First-principles data

- tetragonal K2NaAgO2 (space group P-4m2, tetragonal): r2SCAN0 (remark: doubtful: it includes the strain energy of another functional's geometry) energy of mixing from KNaO and KAgO in the P4/nmm structure -0.227 meV/atom